First-principles data

[r2SCAN meta-GGA] HfZrS2Te2 in P3m1, no. 156 (remark: doubtful: so small a gap may close between the k-points): calculated band gap = 0.03 eV
[HSE06 hybrid DFT] Al4N3P in Pm, no. 6: calculated band gap = 1.43 eV
[HLE17] RbIrSe2 in R-3m, no. 166: calculated band gap = 1.34 eV
[r2SCAN+SOC] In3Al4P4Sb3 in R3m, no. 160: calculated band gap = 0.00 eV
[HSE06 hybrid DFT] Ti2NbCN2 in Imm2, no. 44: calculated band gap = 0.00 eV
[HSE06 hybrid DFT] Y6WO12 in R-3, no. 148, [0001] axis strained uniaxially by +1.2%: calculated band gap = 4.71 eV
[HSE06 hybrid DFT] Mg3RhAg2 in P4/mmm, no. 123: calculated band gap = 0.00 eV
[DFT-LDA] Sc2GeSb2Te7 in P-3m1, no. 164: calculated band gap = 0.00 eV
[HSE06+D3(BJ)] Pd5SnSe2 in I4/mmm, no. 139, under biaxial strain of +1.5% in the (001) plane: calculated band gap = 0.00 eV
[DFT-LDA] ScTaO4 in I-4m2: calculated band gap = 2.63 eV
[DFT (PBEsol)] germanium ditelluride in P-3m1, no. 164: calculated band gap = 0.00 eV [experiment: GeTe2 (phase not stated): optical gap = 0.81 eV (film, annealed at 120 °C, partly crystallised, Tauc plot)]
[r2SCAN0] Cu2ZnSnSe2S2 in Pmn21, no. 31: calculated band gap = 1.92 eV
[HSE06 hybrid DFT] Sn7PbO12 in P1: calculated band gap = 1.13 eV
[WC] Ga2AlN2As in P3m1, no. 156, at the lattice parameters of Ga2AlN2P: calculated band gap = 0.00 eV
[HSE06 hybrid DFT] MgTi2O4 spinel in Fd-3m, no. 227: calculated band gap = 0.00 eV
[HSE06+D3] Au2SiTe3 in Cmc21, no. 36: calculated band gap = 1.66 eV
[HSE06 hybrid DFT] BeSiSb2 in I-42d, no. 122: calculated band gap = 0.95 eV
[HSE12s] ScCd2 in P6/mmm, no. 191: calculated band gap = 0.00 eV
[LAK] Sc3Si5 in P-62m: calculated band gap = 0.00 eV
[DD-RSH-CAM] α-calcium difluoride: calculated band gap = 13.25 eV [experiment: band gap = 12.2 eV]
[HISS] TiPt2Se6 in P-3m1, no. 164, pressure: 8 GPa: calculated band gap = 0.00 eV
[MS0] A15 V3Ir: calculated band gap = 0.00 eV [experiment: band gap = 0 eV (A15, a metal, no gap)]
[HSE12s] Hf3TiPd2 in P4mm, -1.6% biaxial strain in the (001) plane: calculated band gap = 0.00 eV
[AM05] LaAuZn2Ge in Fmm2, no. 42: calculated band gap = 0.00 eV